GGA-PBE gives Li2EuTe2 [I4/mmm] a largest atomic magnetic moment of 6.95 μ_B, a net magnetization of 0.62 T and an energy gain of the FM state over the most stable alternative spin configuration of 1 meV per magnetic atom. HSE gives RbTaSe3 [P63mc] a theoretical E_g^dir of 0.22 eV. r²SCAN gives LiEuSb [P6_3/mmc] a largest atomic magnetic moment of 6.92 μ_B, a net magnetization of 1.03 T, a modulus of the electron spin polarization P(E_F) of 100 % and an energy gain of the FM state over the most stable alternative spin configuration of 10 meV per magnetic atom. a fit to the RPA's screening (on r2SCAN's bands) predicts that ZnGeAsP [I2_12_12_1] has a screening parameter μ of 1.22 Å⁻¹. r2SCAN+U gives alpha-quartz-type ferric phosphate a total magnetic moment per atom of 0.00 μB per atom. r2SCAN+U gives NFO (NiFe2O4) [C2/m] an average volume per atom of 10.4 Å³ per atom. GGA-PBE gives Mg2TeS [P41212] an enthalpy of formation of -1.11 eV atom⁻¹. evGW0 from r2SCAN gives Li2SiN2 [I-42d] a minimum vertical QP gap in eigenvalue-only self-consistent GW with fixed W (evGW0) of 6.25 eV. r²SCAN gives Ni2BeH [P-4m2] a theoretical band-gap energy of 0.00 eV. r²SCAN gives LuMn5Bi6 [R-3m] a total magnetic moment per atom of 1.67 μB per atom. r2SCAN+U predicts that Rb2WF6 [P-3m1] (remark: the magnetic order is undecided) has a total magnetic moment per atom of 0.22 μB per atom. r2SCAN+U gives La2CoVO6 [P-1] an average volume per atom of 12.1 Å³ per atom. r²SCAN gives MgAl2GeO6 [R3] a G-modulus of 137 GPa and a Young's modulus (Y) of 341 GPa. HSE gives Ag3NSeO3 [R3c] a theoretical E_g^dir of 2.02 eV. HSE predicts that Cu4SiS4 [P-43m] has a theoretical band-gap energy of 0.66 eV. r²SCAN predicts that titanium digermanide (TiGe2) [I4/mmm] has an enthalpy of formation of -0.21 eV atom⁻¹. GGA-PBE predicts that K2Mn2O3 [P4_2/nnm] has a theoretical band-gap energy of 0.58 eV. GGA-PBE predicts that Nb3Ru5B2 [P4/mbm] has an enthalpy of formation of -0.46 eV atom⁻¹. r2SCAN+D4 gives tellurium chloride pentafluoride (TeClF5) [P-1] a theoretical density of 3.50 g cm⁻³. r2SCAN+rVV10 predicts that magnesium indium sulfide (MgIn2S4) [P3m1] has an enthalpy of formation of -0.96 eV atom⁻¹. HSE predicts that La2MnAlO6 [I4/mmm] has a theoretical E_g^dir of 3.01 eV. r²SCAN predicts that GdBiThO2 [Cmcm] has a total magnetic moment per atom of 0.00 μB per atom. r2SCAN+U predicts that Be2CrF7 [Imma] has a frequency of the softest optical mode at the Brillouin-zone center of 71 cm^-1 and a highest Γ-point phonon frequency without LO–TO splitting of 952 cm^-1. r2SCAN+rVV10 gives MgSiH2F8 [P-1] (orbitals: F H Mg Si) a Si p contribution to the monolayer conduction band minimum of 0.0 %.